First-principles data

Within B2GP-PLYP-D3(BJ)//ωB97X-D3(BJ), the gas-phase dissociative ionization e⁻ + SiCl3(NH2) → SiCl2(NH2) + Cl⁺ + 2 e⁻ (remark: not checked against measurements) is found to have a thermodynamic energy threshold E_thr at 0 K of 17.57 eV.
Ga-substituted wurtzite Al0.75Sc0.25N (8.33% cation-site substitution) ((0001) thin film under +3% biaxial strain, one quasirandom Al32Sc12Ga4N48 supercell) was studied in r2SCAN+rVV10, where its mean net Bader charge of Al equals 2.49 e, its mean net Bader charge of Ga equals 1.64 e, its mean net Bader charge of Sc equals 1.90 e and its mean net Bader charge of N equals -2.27 e.
5-atom Sb nucleus on a Mo(110) substrate (adsorbed without reacting with the surface) was studied in r2SCAN+rVV10 (remark: this method missed its lab check; a much lower form may have been missed; a larger cell may hold a lower, longer shape), where its energy of the heaped or upright form less the flat-lying form equals 5.45 eV.
Within CCSD(T)//ωB97X-D3(BJ), the gas-phase dissociative ionization e⁻ + TiMeF2 → TiF2 + CH3⁺ + 2 e⁻ (remark: not checked against measurements) is found to have a thermodynamic energy threshold E_thr at 0 K of 12.68 eV.